Task: estimate the r2SCAN with a full core hole result for an O atom (neighbours Ga at 1.86 Å (which has 4 O), Zn at 1.95 Å (4 O), In at 2.13 Å (6 O); 1.99 Å from the defect) at an O vacancy (charge +2; the missing O was bonded to 2 Ga and 1 Zn; nearest metals Ga at 2.1 Å, Zn at 2.2 Å, Ga at 2.6 Å, Zn at 3.0 Å and In at 3.2 Å) in amorphous InGaZnO4 (spectral broadening 1 eV, measured ZnO peak used as the energy calibration standard) (remark: such values missed their lab check; a learned potential made the glass).
Answer: oxygen K-edge XAS onset (0.25 Mb cross-section threshold) 531.72 eV, E_centroid (O K-edge XAS, 528–548 eV) 538.38 eV, energy position of peak 1 of 4 in the O K-edge X-ray absorption near-edge structure 533.3 eV, O K-edge photoabsorption peak location (no. 2 of 4) 535.6 eV, oxygen K-edge NEXAFS peak position (3rd peak out of 4) 539.1 eV and oxygen K-edge absorption peak energy (4th of 4 peaks) 541.9 eV